Am2AlH7 (space group C2/c, monoclinic); r2SCAN; field gradient Vzz (Al): 0.91 ×10²¹ V/m²; field gradient's asymmetry (Al): 0.58; quadrupole coupling size (Al): 3.22 MHz; highest NQR line (Al): 0.913 MHz
Ca2Ag5Zn2 (space group P4/mmm, tetragonal); r2SCAN; width of hyperbolic range: 0.00 eV; mean interband ε2 from 800 to 2500 nm: 40
Rb2LiPO4 (space group Cmc21, orthorhombic); HSE06; calculated band gap: 6.35 eV
PuB4O8 (space group C2/c); r2SCAN; magnetic moment: 0.31 μB per atom
V2W4Mo3 (space group P-3m1); r2SCAN; mean Bader basin volume (V): 10.2 Å³; mean Bader basin volume (W): 17.5 Å³; mean Bader basin volume (Mo): 15.4 Å³
PtZnSi (space group Pnma, orthorhombic); r2SCAN; states at Fermi level with spin-orbit coupling: 0.29 per eV per atom; cohesive energy with spin-orbit coupling: 4.27 eV/atom
SrAlVO5 (space group C2/c, monoclinic); r2SCAN; volume: 12.2 Å³ per atom
Ti2Nb6Pt (space group C2/m, monoclinic); r2SCAN; reflectance (450 nm): 58 %; reflectance (550 nm): 65 %; reflectance (633 nm): 66 %; reflectance (650 nm): 66 %
chromium trifluoride (CrF3) (space group Fd-3m, cubic); r2SCAN+U; nearest neighbours (Cr–F): 1.91 Å
CsSmGeS4 (space group P212121, orthorhombic); r2SCAN+rVV10 (remark: 4f levels left out); gap slope with pressure: -60.6 meV/GPa; calculated gap slope with log volume: 1.56 eV; hydrostatic bulk modulus: 25.7 GPa
HfVIrAl (space group F-43m, cubic); r2SCAN + spin-orbit coupling; spin magnetisation: 0.55 T
Zn2(O2)F4 (space group C2/m); r2SCAN+rVV10; field gradient Vzz (Zn): 3.91 ×10²¹ V/m²; field gradient's asymmetry (Zn): 0.03; quadrupole coupling size (Zn): 11.5 MHz; highest NQR line (Zn): 3.46 MHz; field gradient Vzz (O): 14.3 ×10²¹ V/m²; field gradient's asymmetry (O): 0.02
Sr2BiInS5 (space group Cmc21, orthorhombic); r2SCAN shifted to the HSE06 gap + spin-orbit coupling; calculated onset above band gap: 0.43 eV; onset of direct absorption at 10 per μm: 2.72 eV; direct absorption at 589 nm: 0.00 per μm; efficiency of an ideal solar cell 0.5 μm thick by direct absorption: 9.5 %
La3Rh2PdSn3 (space group P-62m, hexagonal); r2SCAN; states at Fermi level with spin-orbit coupling: 0.49 per eV per atom
LiCaSnN (space group I4mm); r2SCAN; interband ε2 (0.5 eV): 17; interband ε2 (0.75 eV): 14; interband ε2 (1 eV): 11; interband ε2 (1.25 eV): 5.2; interband ε2 (1.5 eV): 3.2; interband ε2 (2 eV): 2.5
CuCd2InS4 (space group I-42m, tetragonal); r2SCAN; electron effective mass: 0.13 electron masses
LaCm3O4Br4 (space group Amm2, orthorhombic); r2SCAN+rVV10; electron density of states mass: 1.6 m_e; effective density of conduction states at 300 K: 5.2e+19 per cm³; distance to the next conduction band of its spin: 0.07 eV; hole mass: 10 m_e; hole density of states mass: 8.0 m_e; effective density of valence states at 300 K: 5.7e+20 per cm³
C4H14F5N2Sc (space group Ibam, orthorhombic); r2SCAN+rVV10; nearest neighbours (N–H): 1.02 Å; nearest neighbours (H–C): 1.09 Å; nearest neighbours (H–F): 1.62 Å; nearest neighbours (Sc–F): 2.00 Å
Sc4MgHf (space group P4/mmm); r2SCAN; quadrupole coupling size (Hf): 904 MHz; highest NQR line (Hf): 194 MHz
CuIrSiS4 (space group Imma, orthorhombic); r2SCAN; hole mass (along b): 0.71 m_e; hole mass (along a): 1.8 m_e; hole mass (along c): 1.9 m_e
Hf3CoIr2 (space group Cmmm, orthorhombic); r2SCAN; magnetic moment: 0.00 μB per atom
Nb3AlN (space group Cmcm, orthorhombic); r2SCAN; field gradient Vzz (Al): -1.64 ×10²¹ V/m²; field gradient's asymmetry (Al): 0.86; quadrupole coupling size (Al): 5.80 MHz; highest NQR line (Al): 1.57 MHz; field gradient Vzz (N): -1.34 ×10²¹ V/m²; field gradient's asymmetry (N): 0.81
W3MoTe2Se6 (space group P3m1); r2SCAN+rVV10; volume: 21.8 Å³ per atom
C2H6N2O2 (space group P21/c, monoclinic); r2SCAN+rVV10 shifted to the HSE06 gap; onset of direct absorption at 1 per μm: 6.71 eV; calculated onset above band gap: 0.23 eV; onset of direct absorption at 10 per μm: 6.94 eV; direct absorption at 589 nm: 0.00 per μm; efficiency of an ideal solar cell 0.5 μm thick by direct absorption: 0.0 %
Ra2H2Te (space group I4/mmm, tetragonal); r2SCAN + spin-orbit coupling; valence spin splitting: 0.00 meV; valence spin splitting coefficient α: 0.00 eV Å; conduction spin splitting: 0.00 meV; conduction spin splitting coefficient α: 0.00 eV Å
CsRbAs (space group Pmma, orthorhombic); r2SCAN+rVV10; electrons per atom (filled shells, Cs 5p): 6.0; band centre from the Fermi level (filled shells, Cs 5p): -9.90 eV; electrons per atom (filled shells, Rb 4p): 6.0; band centre from the Fermi level (filled shells, Rb 4p): -12.79 eV; electrons per atom (filled shells, As 4s): 1.8; band centre from the Fermi level (filled shells, As 4s): -9.46 eV
C1b MnCoSb; r2SCAN + spin-orbit coupling; spin magnetisation: 0.72 T; vs experimental value: saturation moment per atom 1.33 μB (C1b)
La2RuIr3Si4 (space group P-4m2, tetragonal); r2SCAN; absorption of a small sphere in water (400 to 700 nm): 15 μm²/μm³; absorption of a small sphere in water (700 to 1350 nm): 7.3 μm²/μm³
CsAsH (space group C2/m); r2SCAN + spin-orbit coupling; valence spin splitting: 0.00 meV; valence spin splitting coefficient α: 0.00 eV Å; conduction spin splitting: 0.00 meV; conduction spin splitting coefficient α: 0.00 eV Å
Tb3In5S12 (space group P21/m, monoclinic); HSE06 (remark: 4f levels left out); calculated band gap: 2.39 eV
NiIr3 (space group C2/m, monoclinic); r2SCAN; interband ε2 (0.5 eV): 151; interband ε2 (0.75 eV): 119; interband ε2 (1 eV): 95; interband ε2 (1.25 eV): 76; interband ε2 (1.5 eV): 58; interband ε2 (2 eV): 35
SrLaAgS3 (space group C2/m); r2SCAN+rVV10; electron density of states mass: 0.54 m_e; effective density of conduction states at 300 K: 9.9e+18 per cm³; distance to the next conduction band: 0.59 eV; hole mass: 0.70 m_e; hole density of states mass: 1.6 m_e; effective density of valence states at 300 K: 4.9e+19 per cm³